K₂GeCl₆ (I4/m) by GGA-PBEsol -> average electronic part of the relative permittivity 3.056, static refractive index n(0) averaged over directions 1.748
AgZn2GaO4 (I-42m) by GGA-PBEsol -> heat of formation -1.30 eV per atom
WNb₂ (P1̄), at the lattice parameters of WMo₂ by GGA-PBEsol (remark: without LO-TO splitting) -> top zone-centre optical mode 284 1/cm
antiferrodistortive strontium titanate, uniaxial strain ε = -1% along [100] by rigid-ion Morse (force field) (remark: doubtful) -> strain energy per atom 0.972 meV atom⁻¹, uniaxial stress σ (positive in tension) -2.606 GPa
CaLuSeS (R3m) by HSE -> calculated energy gap 0.00 eV
Mg₄ZnS₂TeSe₂ (Cm) by r²SCAN -> heat of formation -1.30 eV per atom
Ba₃Hf₂TiO₉ (P3̄m1) by r²SCAN -> heat of formation -3.57 eV per atom
TiMoZn₄ (P4/mmm) by WC -> near-Fermi-level density of states (DOS, window half-width ≈ 0.2 eV) 0.461 states/eV per atom